Formula  Case  Theory  Remark  Result
Cr(CO)6 adsorbed on Ir(111), with a quarter layer of O in fcc hollows (2×2)  coverage 0.98 per nm², intact  r²SCAN+rVV10  at best metastable, as a reacted form is lower in r2SCAN+rVV10  net Bader charge of the adsorbate -0.02 e; ΔΦ -0.40 eV
HfO$_2$ with the monoclinic P21/c structure and dual cation substitution by La (6.25%) and Nb (6.25%)  clamped to the polar phase's (001) plane at 0% biaxial strain, in its own lowest orientation, one quasi-random Hf28La2Nb2O64 cell  r²SCAN+rVV10  -  CN_eff(La) 6.7; mean bond length at La sites 2.346 Å; CN_eff(Hf) 6.7; mean bond length at Hf sites 2.128 Å; CN_eff(Nb) 6.4; mean bond length at Nb sites 2.042 Å
IrCl₃⁺ + OH⁻ channel in the electron-impact ion-pair dissociation of gas-phase IrCl₃(OH)  -  B2GP-PLYP-D3(BJ)//ωB97X-D3(BJ)  not checked against measurements; a ground state's spin is unsure  thermochemical reaction threshold ΔE(0 K) 10.05 eV
H_i near the SiO$_2$/Si$_{0.75}$Ge$_{0.25}$(001) interface, Si$_{0.75}$Ge$_{0.25}$ coherently strained to Si  5.4 Å into the amorphous SiO2 from interface 1, bonded to 1 O at charge +1, bonded to 1 Si at charge -1, Fermi level at the VBM of Si0.75Ge0.25, against H2 molecules  r²SCAN  one site in one model; its depth differs with its charge; not checked against measurements  formation energy, charge state -1 2.16 eV